First-principles data

Crystal, Symmetry, System, Functional, Result
Co (cobalt), #194, "(0001) cleavage through a layer of substitutional Cd on Co sites, Γ_Cd = 4.78 nm⁻² (1 per 4 primitive 2D cells), cell charge q = 0, cleaved between atomic planes spaced by 1.98 Å", PBEsol, energy per unit area to pull the two half-crystals rigidly apart by 0.25 Å 0.368 J/m^2; energy per unit area to pull the two half-crystals rigidly apart by 0.45 Å 0.934 J/m^2; energy per unit area to pull the two half-crystals rigidly apart by 0.53 Å 1.179 J/m^2; energy per unit area to pull the two half-crystals rigidly apart by 0.65 Å 1.547 J/m^2; energy per unit area to pull the two half-crystals rigidly apart by 0.9 Å 2.244 J/m^2; energy per unit area to pull the two half-crystals rigidly apart by 1.4 Å 3.248 J/m^2
Cu (copper), #225, "(111) cleavage through a layer of substitutional Au on Cu sites, Γ_Au = 4.52 nm⁻² (1 per 4 primitive 2D cells), cell charge q = 0, cleaved between atomic planes spaced by 2.06 Å", r2SCAN, "ideal work of separation (rigid, fully separated) 2.745 J/m^2"